First-principles data

- amorphous HfO2 with 6.7 F per nm², reaction Hf(acac)3* + F* → Hf vacancy + HfF(acac)3(g) at a top Hf atom (originally bonded to 5 F and 1 O), 1.19 nm² cell: r²SCAN+rVV10 (remark: not checked against measurements; a state may be metastable; crowded by its periodic images; one patch of a glass that a learned potential made; the surface is metastable, as it has a lower form) desorption energy of the etch product 4.63 eV
- α-AlF3(11-20), reaction Al(hfac)* + 2 F* → Al vacancy + AlF2(hfac)(g) at a top Al atom (originally bonded to 5 F), 1.39 nm² cell: r²SCAN+rVV10 (remark: not checked against measurements) desorption energy of the etch product 4.66 eV
- ScF3(100) at its fivefold site, reaction Sc(NH3)* + 3 F* → Sc vacancy + ScF3(NH3)(g) at a top Sc atom (originally bonded to 5 F), 1.62 nm² cell: rev-vdW-DF2//r²SCAN+rVV10 (remark: not checked against measurements; the vacancy's form may be peculiar to r2SCAN+rVV10) desorption energy of the etch product 5.28 eV
- (101̄4) NiCl₂ with one additional NiCl₂ unit, reaction Ni(py)2* + 2 Cl* → NiCl2(py)2(g) (py = pyridine) at the added Ni atom (originally bonded to 4 Cl), 1.44 nm² supercell: rev-vdW-DF2//r²SCAN+rVV10 (remark: not checked against measurements; a structure isn't fully relaxed; another spin state is close in energy) desorption energy of the etch product 1.74 eV
- unmodified (101̄0) surface of B4-type (wurtzite) ZnO, reaction Zn(HCOO)2* + 2 H* (on O) → Zn vacancy holding 2 H + Zn(HCOO)2(g) at a top Zn atom (originally bonded to 3 O), 1.34 nm² supercell: ωB97M-V//r²SCAN+rVV10 (remark: not checked against measurements; a state may be metastable) desorption energy of the etch product 3.77 eV
- (0001)-oriented LaF₃ surface, reaction La(CH3COO)* + 2 F* → La vacancy + LaF2(CH3COO)(g) at a top La atom (originally bonded to 9 F), 1.33 nm² supercell: r²SCAN+rVV10 (remark: not checked against measurements) desorption energy of the etch product 6.14 eV
- amorphous GaF₃ (a-GaF₃), reaction GaCl* + 2 F* → Ga vacancy + GaF2Cl(g) at a top Ga atom (originally bonded to 5 F), 1.39 nm² supercell: RPBE//r²SCAN+rVV10 (remark: not checked against measurements; one site of one small amorphous model) desorption energy of the etch product 1.62 eV
- amorphous HfF₄ (a-HfF₄), reaction HfCl* + 3 F* → Hf vacancy + HfF3Cl(g) at a top Hf atom (originally bonded to 6 F), 1.39 nm² supercell: RPBE//r²SCAN+rVV10 (remark: not checked against measurements; one site of one small amorphous model) desorption energy of the etch product 0.59 eV
- fluorinated rutile SnO₂(110) (9.3 F/nm²), reaction SnCl2* + 2 F* → Sn vacancy + SnF2Cl2(g) at a top Sn atom (originally bonded to 5 O and 1 F), 1.29 nm² supercell: ωB97M-V//r²SCAN+rVV10 (remark: not checked against measurements; a state may be metastable; sensitive to the slab's thickness) desorption energy of the etch product 2.87 eV
- MnCl2(10-14), reaction Mn(NH3)* + 2 Cl* → Mn vacancy + MnCl2(NH3)(g) at a top Mn atom (originally bonded to 5 Cl), 1.58 nm² cell: r²SCAN+rVV10 (remark: not checked against measurements) desorption energy of the etch product 2.81 eV
- (001)-oriented CuCl₂ surface, reaction Cu(OCH3)2* → Cu vacancy + Cu(OCH3)2(g) at a top Cu atom (originally bonded to 4 Cl), 1.67 nm² supercell: rev-vdW-DF2//r²SCAN+rVV10 (remark: not checked against measurements; a lower magnetic state may exist; a state may be metastable; its electronic state is in doubt) desorption energy of the etch product 3.29 eV
- fluorinated bixbyite In2O3(111), with 3.4 F per nm², reaction InBr2* + F* → In vacancy + InFBr2(g) at a top In atom (originally bonded to 3 O and 3 F), 1.78 nm² cell: ωB97M-V//r²SCAN+rVV10 (remark: not checked against measurements; a state may be metastable) desorption energy of the etch product 6.02 eV
- β-ZrF4(100) with one added ZrF4 unit, reaction Zr(hfac)* + 3 F* → ZrF3(hfac)(g) at the added Zr atom (originally bonded to 6 F), 1.54 nm² cell: ωB97M-V//r²SCAN+rVV10 (remark: not checked against measurements) desorption energy of the etch product 2.52 eV
- amorphous HfOF₂ (a-HfOF₂), reaction HfBr* + 3 F* → Hf vacancy + HfF3Br(g) at a top Hf atom (originally bonded to 6 F), 1.39 nm² supercell: HSE06-D3(BJ)//r²SCAN+rVV10 (remark: not checked against measurements; one site of one small amorphous model) desorption energy of the etch product 2.50 eV
- α-Al₂O₃(0001) slab with a fluorinated surface holding 15.3 F per nm², reaction Al(hfac)3* → Al vacancy + Al(hfac)3(g) at a top Al atom (originally bonded to 3 O and 3 F), 1.37 nm² supercell: rev-vdW-DF2//r²SCAN+rVV10 (remark: not checked against measurements) desorption energy of the etch product 0.82 eV
- clean Y₂O₃(111), bixbyite (D5_3) structure, reaction Y(hfac)3* + 3 H* (on O) → Y vacancy holding 3 H + Y(hfac)3(g) at a top Y atom (originally bonded to 5 O), 1.94 nm² supercell: HSE06-D3(BJ)//r²SCAN+rVV10 (remark: not checked against measurements; a state may be metastable) desorption energy of the etch product 6.14 eV
- (101̄0)-oriented LaCl₃ surface, reaction LaI* + 2 Cl* → La vacancy + LaCl2I(g) at a top La atom (originally bonded to 8 Cl), 1.96 nm² supercell: HSE06-D3(BJ)//r²SCAN+rVV10 (remark: not checked against measurements) desorption energy of the etch product 5.27 eV
- (0001) surface of cobalt with one adatom, reaction CoCl2(PMe3)* → CoCl2(PMe3)(g) at the added Co atom (originally bonded to 3 Co), 1.31 nm² supercell: RPBE//r²SCAN+rVV10 (remark: not checked against measurements; a state may be metastable; another spin state is close in energy) desorption energy of the etch product 1.56 eV
- MgCl2(10-14), reaction Mg(HCOO)2* → Mg vacancy + Mg(HCOO)2(g) at a top Mg atom (originally bonded to 5 Cl), 1.56 nm² cell: rev-vdW-DF2//r²SCAN+rVV10 (remark: not checked against measurements) desorption energy of the etch product 2.90 eV
- fluorinated β-Ga2O3(010), with 11.6 F per nm², reaction Ga(N2H4)2* + 3 F* → Ga vacancy + GaF3(N2H4)2(g) at a top Ga atom (originally bonded to 3 F and 2 O), 1.37 nm² cell: RPBE//r²SCAN+rVV10 (remark: not checked against measurements; a state may be metastable; the surface is metastable, as it has a lower form) desorption energy of the etch product 1.73 eV
- amorphous AlOF (a-AlOF), reaction AlCl2* + F* → Al vacancy + AlFCl2(g) at a top Al atom (originally bonded to 4 F and 2 O), on a reconstructed surface, cell area 1.39 nm²: rev-vdW-DF2//r²SCAN+rVV10 (remark: not checked against measurements; a state may be metastable; one site of one small amorphous model) desorption energy of the etch product 4.44 eV
- fluorinated monoclinic HfO2(-111), with 18.3 F per nm², reaction HfCl3* + F* → Hf vacancy + HfFCl3(g) at a top Hf atom (originally bonded to already come out onto the surface, 6.3 Å from its site, and has 6 F), in a rebuilt form of the surface, 1.31 nm² cell: HSE06-D3(BJ)//r²SCAN+rVV10 (remark: not checked against measurements; the surface has many rebuilt forms, and lower ones may exist; the surface is metastable, as it has a lower form) desorption energy of the etch product 2.59 eV
- β-ZrF₄(100) slab, reaction Zr(CH3)3* + F* → Zr vacancy + ZrF(CH3)3(g) at a top Zr atom (originally bonded to 6 F), 1.54 nm² supercell: ωB97M-V//r²SCAN+rVV10 (remark: not checked against measurements) desorption energy of the etch product 2.82 eV
- bare CaO(100), reaction Ca(Me2amd)2* + 2 H* (on O) → Ca vacancy holding 2 H + Ca(Me2amd)2(g) (Me2amd = N,N'-dimethylacetamidinate) at a top Ca atom (originally bonded to 5 O), 1.37 nm² cell: r²SCAN+rVV10 (remark: not checked against measurements; a state may be metastable) desorption energy of the etch product 3.88 eV